According to DD-PBE0 on HSE06 geometries, Mg-site Os in rock salt magnesium oxide (charge +2, spin 1, about D4h symmetry, nucleus: Mg with 6 O at 2.04 to 2.17 Å, 3.04 Å from the atom with the most spin, mean of 8 alike) (remark: the isotropic part lacks core polarization) has a ²⁵Mg isotropic hyperfine coupling constant of -0.88 MHz and an anisotropic ²⁵Mg hyperfine coupling constant b (A∥ = a + 2b) of -0.18 MHz.

According to PBEsol, a single Cl adatom on Al(110) (remark: not checked against measurements) has an adatom adsorption energy, E_ads = E(slab+atom) − E(slab) − E(atom) of -4.035 eV.

According to transition-state theory on PBEsol with r²SCAN+rVV10's prefactor, an isolated Pt adatom at the B-type step (triangular microfacet) on Ir(111) (remark: the same calculation in r2SCAN+rVV10 missed its lab check on barriers; the prefactor is assumed, and may be tenfold off) has a step-edge exchange rate per path for adatom descent at 25 °C of 9.5e-06 s⁻¹, a step-edge exchange rate per path for adatom descent at 100 °C of 0.028 s⁻¹, a step-edge exchange rate per path for adatom descent at 250 °C of 250 s⁻¹ and a step-edge exchange rate per path for adatom descent at 400 °C of 38000 s⁻¹.

According to PBEsol + Landauer transport, Mn at the Σ9 (221)[11̄0] symmetric tilt grain boundary in fcc Rh (on Rh sites, solute coverage 4.62 atoms/nm²) (remark: the same calculation in r2SCAN missed its lab check on pure metals' clean boundaries; what a magnetic solute adds depends strongly on the functional; may not be converged) has an impurity-induced excess boundary resistance (resistance × area) of 0.118 fΩ m², a Sharvin-corrected specific resistance of 0.525 fΩ m², a R̄ of 54.1 % and a Landauer conductance per unit area of 1.031 ×10¹⁵ S/m².